DFT results

compound, space group, theory, remark, ΔE_mix vs. C2221 GaAsO4 and C2221 InAsO4 [meV atom⁻¹]
InGaAs2O8, C2, LDA, doubtful: it includes the strain energy of another functional's geometry, 7.020